compound	symmetry	theory	density ρ [g/cm^3]	formation energy ΔEcp relative to the most competing phases [meV atom⁻¹]	cohesive energy (E_coh) [eV per atom]	total density of states (TDOS) at EF [per eV per atom]
YMn6Sn5Ge	P-6m2, No. 187	r2SCAN	7.42	12	3.57	0.59
MoCrB8	P2/m, No. 10	r2SCAN	4.92	69	6.07	0.08